Formula; Case; Theory; Remark; Result
elementary step *(CH3)3CNH2 → *CH3C(CH2)(CH3)NH2 + *H on Ir(111) in the presence of 1.9 adsorbed MeCp per nm²; 1.61 nm² cell; harmonic transition-state theory on optB88-vdW//rev-vdW-DF2; "the same calculation in rev-vdW-DF2 missed its lab check on clean surfaces' barriers; may be too fast, as any rise to the separated fragments isn't counted"; "decadic logarithm of the forward rate coefficient in s⁻¹ at 200 °C 2.8; decadic logarithm of the forward rate coefficient in s⁻¹ at 300 °C 4.4; decadic logarithm of the forward rate coefficient in s⁻¹ at 400 °C 5.6"
CH3CH2I* → C2H5* + I* step on the (0001) facet of Ru precovered with 1.3 hfac per nm²; 1.59 nm² cell, hfac: hexafluoroacetylacetonate; harmonic transition-state theory on r2SCAN+rVV10//rev-vdW-DF2; "the same calculation in rev-vdW-DF2 missed its lab check on clean surfaces' barriers; further bonds break past the saddle"; "decadic logarithm of the forward rate coefficient in s⁻¹ at 200 °C 10.3; decadic logarithm of the forward rate coefficient in s⁻¹ at 300 °C 10.8; decadic logarithm of the forward rate coefficient in s⁻¹ at 400 °C 11.1; log10 of the backward rate constant in site⁻¹ s⁻¹ at 300 °C and unit coverages -4.1"
Mo((CH3)3CN)2Cl2* → Mo(CH3C(CH2)(CH3)N)((CH3)3CN)Cl2* + H* on Mo(110) with 11.4 Si nm⁻² preadsorbed; 1.75 nm² cell; harmonic transition-state theory on RPBE//rev-vdW-DF2; "the surface itself rearranges; an adsorbed state may be short-lived; may be too fast, as any rise to the separated fragments isn't counted; the reactant is unbound in this method, so this means little"; "decadic logarithm of the forward rate coefficient in s⁻¹ at 200 °C -5.1; decadic logarithm of the forward rate coefficient in s⁻¹ at 300 °C -2.0; decadic logarithm of the forward rate coefficient in s⁻¹ at 400 °C 0.1"
BH2OC(CH3)(CHC(CH3)(O))(ads) → BHOC(CH3)(CHC(CH3)(O))(ads) + H(ads) on Rh(211); -; harmonic transition-state theory on optB88-vdW//rev-vdW-DF2; "the same calculation in rev-vdW-DF2 missed its lab check on barriers; a lower, chelated state may have been missed"; "decadic logarithm of the forward rate coefficient in s⁻¹ at 200 °C 10.8; decadic logarithm of the forward rate coefficient in s⁻¹ at 300 °C 11.3; decadic logarithm of the forward rate coefficient in s⁻¹ at 400 °C 11.6"